{"formula": "β-Ga2O3", "sg": "C2/m", "case": "vacancy of Ga next to interstitial H, on the Ga site with 4 O neighbours at a mean 1.84 Å, net spin 2 μB at charge 0 and 1 μB at charge -1, in a metastable form at charge 0", "xc": "HISS", "remark": "one charge is never the lowest (negative U); the spin is unsure; the host also self-traps holes; such barriers missed their lab check, and real ones can be far lower", "Marcus barrier for valence-band hole capture by the -1 charge state [eV]": 0.00}
{"formula": "ferroelectric orthorhombic hafnium(IV) oxide", "case": "carbon replacing oxygen (CO), 4-fold Hf-coordinated O site, mean distance 2.18 Å, total magnetic moment 0 μB for q = +6 and 1 μB for q = +5, metastable configuration for q = +5", "xc": "HISS", "remark": "it has rearranged away from the named sites; one charge is never the lowest (negative U); an unsure charge correction; a lower structure may be missing; such barriers missed their lab check, and real ones can be far lower", "ΔE_b for e⁻ capture (Marcus), initial charge state +6 [eV]": 0.14}
{"formula": "c-elemental silicon", "case": "zinc substitutional adjacent to the oxygen interstitial (Zn(Si)–O(i)), total spin moment of 0 μB in the 0 charge state and 1 μB in the -1 charge state, with a metastable structure in the 0 charge state", "xc": "DFT (r2SCAN)", "remark": "such barriers missed their lab check, and real ones can be far lower", "ΔE_b for e⁻ capture (Marcus), initial charge state 0 [eV]": 0.01, "Marcus barrier for valence-band hole capture by the -1 charge state [eV]": 0.04}
{"formula": "4H-carborundum", "sg": "P63mc, #186", "case": "boron replacing carbon adjacent to a vacancy on the carbon sublattice (BC–VC), kk configuration on C sites, total magnetic moment 0 μ_B for q = +1 and 1 μ_B for q = 0", "xc": "DFT (r2SCAN)", "remark": "such barriers missed their lab check, and real ones can be far lower", "ΔE_b for e⁻ capture (Marcus), initial charge state +1 [eV]": 0.13, "hole capture barrier E_b (classical, CCD, initial charge state q = 0) [eV]": 0.51, "Marcus barrier for valence-band hole capture by the 0 charge state [eV]": 0.40}
{"formula": "hexagonal La2O3", "sg": "P-3m1", "case": "Cr on La's site, net spin 4 μB at charge -1 and 5 μB at charge -2, in a metastable form at charge -1", "xc": "DD-r2SCAN", "remark": "one charge is never the lowest (negative U); the spin is unsure; such barriers missed their lab check, and real ones can be far lower", "ΔE_b for e⁻ capture (Marcus), initial charge state -1 [eV]": 0.00}